Calculated properties

Ce4H(NH2)3N4 [Cm] was studied in HSE06, where its calculated bandgap energy equals 2.64 eV.
Within PET-MAD corrected by r²SCAN, by classical dynamics, WO3 (tungsten trioxide) [P21/c, No. 14] (element: O, temperature: 1200, vacancies: 2) is found to have a base-10 logarithm of the oxygen tracer diffusivity D* (or its upper bound) at 1200 K and 2% vacancies on the O sublattice, by MD using a DFT-corrected machine-learning potential of -6.85 cm²/s, a log O-ion conductivity (or upper bound) at 1200 K with 2% O vacancies of -1.36 log₁₀ of S/cm and an O diffusion activation energy Ea (2% of O sites vacant, MD with a DFT-corrected MLIP) of 0.50 eV.
Within PBE, the Pa-Sc compound Pa3Sc [Pm-3m, No. 221] is found to have a magnetic moment per atom of 0.00 μB/atom.
Within PBE, the (001) surface plane of La-Nb-Mo compound LaNb3Mo [P4/nmm, No. 129] is found to have a vacuum work function of 2.70 eV.
The (11-20) surface plane of Cu-Zr-Sn compound Cu2ZrSn [P63/mmc, No. 194] was studied in learned potential, on a structure that it relaxed and DFT didn't, where its hydrogen adatom adsorption energy Ead predicted by an ML potential on its own relaxed structure equals -0.67 eV.
Gd2O2(OH)Cl [Pm, No. 6] was studied in r²SCAN, where its max. atomic moment equals 6.86 μB, its saturation magnetisation μ_0M_s equals 0.00 T and its energy of the lowest non-ferromagnetic order relative to the ferromagnetic state equals -4 meV per magnetic atom.
Si: silicon with 1 C, 2 O and 1 H added, and 1 Si removed, structure 3ab618 was studied in our DFT code (PBEsol), where its energy relative to the initial configuration equals 0.26 eV.
Within our DFT code (r²SCAN, Freysoldt), vacancy on a threefold site of HfO2 at a relative chemical potential Δμ(O) of −4.5 eV (remark: Fermi level 2 eV below the conduction edge) is found to have a formation energy (E_form) of 1.37 eV.
Within r²SCAN, SiO2: α-quartz with 1 F, 2 Ge and 2 O added, and 2 Si removed, in charge state −1, structure 0da244 is found to have an energy relative to the initial configuration of -1.94 eV.
Within VASP (PBEsol), +0.6%-strained Si containing 3×10¹⁶ Ga atoms/cm³ (remark: the next with an even envelope) is found to have an energy separation to the next level of 30.0 meV.
Within r²SCAN, the (112) surface plane of Pt-Cu-Ga compound Pt2CuGa [P4/mmm, No. 123] is found to have a vacuum work function of 4.84 eV.
Within PBE, UCr2Si2 (uranium chromium silicide) [I4/mmm, No. 139] is found to have a formation energy per atom of -0.25 eV per atom.
defect chalcopyrite HgGa2Te4 [I-4] was studied in r²SCAN+rVV10, where its calculated bandgap energy equals 1.15 eV.
Within r²SCAN+rVV10, TlBi2O4Cl [P4/mmm, No. 123] is found to have a magnetic moment per atom of 0.00 μB/atom.
Al2O3: the α-Al2O3(0001) surface with 2 Cl and 2 H added, and 1 O removed, structure 364ae3 was studied in r²SCAN, where its energy relative to the initial configuration equals -0.99 eV.
Within r²SCAN+rVV10, TaSi2 [I4/mmm] (no spin) is found to have a calculated bandgap energy of 0.00 eV. Experiment gives TaSi2 (P6222) a band gap of 0 eV (a metal, no gap).